DFT results

When Ge10Ir4Lu5 in #127 is calculated with r2SCAN, the main component Vzz of the EFG tensor at Ir is -9.53 ×10²¹ V/m², the ηQ(Ir) is 0.67, the abs(CQ) for Ir is 188 MHz and the highest nuclear quadrupole resonance frequency of iridium is 101 MHz.
We ran r2SCAN on CrNi3Rh2 in #12 and found that its calculated bandgap is 0.00 eV.
When PtSe2 in #164 (r2SCAN-optimized structure) is calculated with evGW0, the calculated minimum direct band gap is 1.27 eV.
When an oxygen-for-nitrogen substitution in Mo2N7Sr5 in #2 (most favourable growth environment for this defect, position 2i, (x, y, z) = (0.47, 0.35, 0.42)) is calculated with r2SCAN with HSE06 band edges (remark: further charges may be stable), the formation energy at the VBM for charge state +1 is -0.35 eV.